Simulation summary

Within r2SCAN meta-GGA, a Va_{Ga}^{×} center in monoclinic Ga3IrHo2 (space group #8) (remark: 4f moments left out) is found to have a change of the net moment by a vacancy of 0.00 μB.
A Va_{O}^{×} center in monoclinic RuGd2LiO6 (space group #14) was studied in r2SCAN meta-GGA, where its change of the net moment by a vacancy equals 1.2 μB.
Within r2SCAN meta-GGA, a Va_{O}^{×} center in monoclinic PdTbKO3 (space group #12) (remark: 4f moments left out) is found to have a change of the net moment by a vacancy of 0.00 μB.
Within r²SCAN+rVV10, a neutral Al vacancy in CuHg2AlTe4 (space group Pmn21) is found to have a change of the net moment by a vacancy of 0.00 μB.
Within r²SCAN+U, a Va_{O}^{×} center in alpha-gadolinium molybdate is found to have a change of the net moment by a vacancy of 2 μB.
A Va_{N}^{×} center in trigonal Ti9C2N4 (space group #165) was studied in r2SCAN meta-GGA, where its change of the net moment by a vacancy equals 0.00 μB.
A Va_{Cd}^{×} center in tetragonal ordered Mg0.5Cd0.5Te (space group #115) was studied in r²SCAN+rVV10, where its change of the net moment by a vacancy equals 0.00 μB.
A neutral S vacancy in Sc2SeS2 (space group Fddd) was studied in r2SCAN meta-GGA, where its change of the net moment by a vacancy equals 0.00 μB.
Within r²SCAN+rVV10, a Va_{Se}^{×} center in tetragonal Zn2GeSe4 (space group #121) is found to have a change of the net moment by a vacancy of 0.00 μB.
Within r2SCAN meta-GGA, a Va_{C}^{×} center in rhombohedral ZrThC2 (space group #166) is found to have a change of the net moment by a vacancy of 0.86 μB.
A Va_{Se}^{×} center in orthorhombic ordered Mg0.4Cd0.6Se (space group #36) was studied in r²SCAN+rVV10, where its change of the net moment by a vacancy equals 0.00 μB.
Within r2SCAN meta-GGA, a Va_{N}^{×} center in tetragonal Nb4N5 (space group #87) is found to have a change of the net moment by a vacancy of 0.00 μB.